When the N interstitial next to a Zr-for-Hf substitution in baddeleyite-type HfO₂ (C1-symmetric defect with net charge +2) is calculated with PBEsol at r2SCAN's lattice, the interatomic distance d_N–O from the defect N, averaged over 2 adjacent O atoms is 1.368 Å.